First-principles data

Q: What does DFT-PBEsol give for MgAl3 (Cmmm) ((001)-plane biaxial strain: +3%)?
A: The volume is 18.0 Å³/atom.

Q: What does HSE06@PBE give for Zn3S2Se (C222) (+2.4% strain along [010], no Poisson relaxation)?
A: The computed band gap is 1.78 eV.

Task: estimate the GFN1-xTB (tight binding) result for ordered Si0.5Ge0.5 (P3m1).
Answer: lowest optical phonon at the zone centre (negative if imaginary) 47.70 cm⁻¹

Task: estimate the PET-OMat-S (machine-learned potential) result for SrZn2Si2 (P-3m1) (remark: without LO-TO splitting).
Answer: top optical phonon 270 cm-1

Q: What does SevenNet-l3i5 (machine-learned potential) give for HfZr2Ti2N5 (R-3m)?
A: The shear modulus (Hill average) is 124.2 GPa, the Young's modulus (Hill average) is 318.3 GPa, the elastic constant C11 is 391.3 GPa, the elastic constant C12 is 156.5 GPa, the elastic constant C13 is 175.4 GPa and the elastic constant C33 is 390.3 GPa.

Q: What does DFT-PBEsol give for AuCu3-type LaTl3?
A: The volume is 27.9 Å³/atom.

Q: What does DFT-r2SCAN give for ScIn2N3 (Cmc21)?
A: The volume is 15.2 Å³/atom.

Task: estimate the DFT-PBE result for ordered Al0.75In0.25 (Pm-3m) ((111)-plane biaxial strain: +1.5%).
Answer: lowest optical phonon at the zone centre (negative if imaginary) 61.68 cm⁻¹

Q: What does DFT-PBEsol give for ordered Si1.5Ge1.5N4 (Pm) ((001)-plane biaxial strain: -0.75%)?
A: The computed smallest direct gap is 3.342 eV.

Task: estimate the DFT (LDA) result for O3-NaCoO2 ([0001] axis strained uniaxially by -4.5%).
Answer: volume 8.7 Å³/atom

Q: What does optB88-vdW give for Ge2Ga2Te5 (P-3m1)?
A: The computed band gap is 0.00 eV.

Q: What does DFT-PBEsol give for Au2PdIn3Sn6 (Cm) ((100)-plane biaxial strain: -1.5%)?
A: The density of states within about 0.4 eV of the Fermi level is 0.428 states/eV per atom, the energy relative to the unstrained cell is 2.043 meV/atom and the mean in-plane stress, positive in tension is -0.919 GPa.

Q: What does SevenNet-0 (machine-learned potential) give for In3ScO6 (R3) (+3% shear deformation between [1-100] and [11-20])?
A: The energy relative to the unstrained cell is 2.081 meV/atom and the shear stress is 1.715 GPa.

Task: estimate the PET-OMAD-S (machine-learned potential) result for PtZnGa2 (P-3m1).
Answer: energy of formation -0.32 eV/atom

Q: What does DFT-PBEsol give for Hf3Co3GeSi2 (P-6) (fixed Ti3Co3GeSi2 cell)?
A: The mean distance to the nearest neighbour is 2.409 Å and the mean distance from the Hf site to its 15 nearest neighbours is 2.821 Å.

Q: What does DFT (LDA) give for MnFe2Co (P2/m) ((001)-plane biaxial strain: -1%)?
A: The net moment is 1.80 μB/atom.